At the ωB97X-D3(BJ) level, gaseous PtCl4⁻ (doublet, anion of: platinum tetrachloride) shows a shortest Pt-Cl distance (center to ligand) of 2.231 Å, a longest Pt-Cl distance (center to ligand) of 2.311 Å, a smallest Cl-Pt-Cl angle of 90 degrees and a largest Cl-Pt-Cl angle of 180 degrees.